Calculated properties

## Pt(001) on LiF(110) (rock salt structure)
r²SCAN+rVV10 results
remark: this method failed a lab check: a work of adhesion's change between two substrates
reversible work per unit area to separate the interface into two free surfaces: 0.630 J/m²
work of adhesion (limited to the metal's work of cohesion): 0.626 J/m²
contact angle θ: 139 degrees

## trigonal TiS2 (0001) with a cubic PbSe (100) overlayer
r²SCAN+rVV10 results
work per unit area to separate the interface into two free surfaces: 0.497 J/m²
shortest interatomic distance across the interface: 3.26 angstrom
interface dipole: -1.42 eV

## orthorhombic SnS (100) with an orthorhombic GeSe (100) overlayer
r²SCAN+rVV10 results
work per unit area to separate the interface into two free surfaces: 0.524 J/m²
shortest interatomic distance across the interface: 3.45 angstrom
interface dipole: 0.0257 eV

## rhombohedral RbTmO2 (0001) with a cubic K2O (111) overlayer, fit 2
r²SCAN+rVV10 results
work per unit area to separate the interface into two free surfaces: 0.701 J/m²
shortest interatomic distance across the interface: 2.55 angstrom
interface dipole: 1.41 eV

## CoAl (110)–Ta-terminated Ta2AlC (0001) interface
r²SCAN+rVV10 results
reversible work per unit area to separate the interface into two free surfaces: 5.04 J/m²
work of adhesion (limited to the metal's work of cohesion): 5.04 J/m²
contact angle θ: 27.9 degrees
metal–substrate distance: 2.20 angstrom

## Ba(110) on W2C(111) (ζ-Fe2N structure)
r²SCAN+rVV10 results
reversible work per unit area to separate the interface into two free surfaces: 2.18 J/m²
work of adhesion (limited to the metal's work of cohesion): 0.798 J/m²
contact angle θ: 0 degrees
metal–substrate distance: 1.94 angstrom

## hexagonal SrAgP (10-14) with a cubic KCl (100) overlayer
r²SCAN+rVV10 results
work per unit area to separate the interface into two free surfaces: 0.447 J/m²
shortest interatomic distance across the interface: 2.80 angstrom
interface dipole: -1.58 eV

## cubic BaO (100) with an anti-ThCr2Si2-type La2BiO2 (101) overlayer
r²SCAN+rVV10 results
remark: this method failed a lab check: work of separation
work per unit area to separate the interface into two free surfaces: 0.842 J/m²